Computed values

Crystal	Symmetry	Case	Method	Work function [eV]	measured
LuNi2B2C	I4/mmm	(100) surface, 6.9 Å film	DFT (r2SCAN)	4.3	-
(100)-oriented IrCoGeSi surface	P21	9.3 Å film	DFT-PBE	4.6	-
C49 TiSi2	Cmcm	(001) surface, 8.9 Å film	DFT-PBEsol	4.5	TiSi2 (Fddd): work function = 3.95 eV
(11-20)-oriented Ge6SiC surface	P3m1	5.7 Å film	DFT (r2SCAN)	4.9	-
Mo2AsP	Pmn21	(100) surface, 4.9 Å film	WC	4.4	-
HfTiN2	P4/mmm	(110) surface, 6.6 Å film	DFT-PBE	2.5	-
(001)-oriented MoCrSi2 surface	P21	9.4 Å film	DFT (r2SCAN)	4.0	-
(001)-oriented IrCo2 surface	C2/c	4.2 Å film	DFT-PBE	5.1	-
(111)-oriented Co3Au surface	Pm-3m	6.3 Å film	DFT-PBEsol	5.2	-
PdTe2 (palladium ditelluride)	-	(10-10) slab, about 10 Å thick, with Se for the outermost Te	DFT (r2SCAN)	5.4	-
(110)-oriented L10 iron platinum surface	P4/mmm	7.6 Å film	DFT-PBE	5.0	-
Zr3Te2S	R32	(10-10) surface, 9.2 Å film	DFT-PBEsol	3.7	-